Calculated properties

* Na2MnZrSe4 [P2/m, monoclinic], neutral point defect Zr_i, 32-atom cell: DFT (PBEsol) (remark: not the ground state; doubtful: the moment doesn't fit the electron count, so bands are partly filled on this k-mesh) electronic DOS in a window of about ±0.4 eV centered on the Fermi energy 0.295 states/eV per atom, spin polarisation near the Fermi level -25.27 %, net magnetic moment of the simulation cell (spin only) 16.5 μB, maximum site-projected spin moment 4.255 μB
* WC-type MoC, point defect Ca_Mo, 1 in 18: DFT-LDA electronic DOS in a window of about ±0.4 eV centered on the Fermi energy 0.383 states/eV per atom
* Cu3AsS4 [P-43m], B substituting for As, 1 in 4: vdW-DF-cx electronic DOS in a window of about ±0.4 eV centered on the Fermi energy 0.457 states/eV per atom
* TiIrSi [P31m], Mn substituting for Ti, 1 in 9: r2SCAN+rVV10 electronic DOS in a window of about ±0.4 eV centered on the Fermi energy 0.563 states/eV per atom, spin polarisation near the Fermi level -1.39 %, net magnetic moment of the simulation cell (spin only) 3.365 μB, maximum site-projected spin moment 3.811 μB
* InGa2N2As [P3m1, trigonal], neutral point defect V_Ga (next to 1 N), 24-atom cell: SCAN electronic DOS in a window of about ±0.4 eV centered on the Fermi energy 0.173 states/eV per atom
* PtPdSn4 [P4/mmm, tetragonal], neutral point defect Pd_i, 24-atom cell: MS-B86bl electronic DOS in a window of about ±0.4 eV centered on the Fermi energy 0.405 states/eV per atom
* K2HfNbO6 [Fm-3m], Ba substituting for K, 1 in 8: HISS electronic DOS in a window of about ±0.4 eV centered on the Fermi energy 0.340 states/eV per atom
* CoPtNiSi3 [R3m], neutral Si vacancy (next to 1 Co, 3 Ni, 3 Pt and 3 Si), 24-atom cell: HSE06 hybrid DFT electronic DOS in a window of about ±0.4 eV centered on the Fermi energy 0.359 states/eV per atom